First-principles data

With DFT (r2SCAN), we obtain for Zr4NbHgCdTlB8 (space group P31m, No. 157) a ΔH_f of -0.76 eV/atom.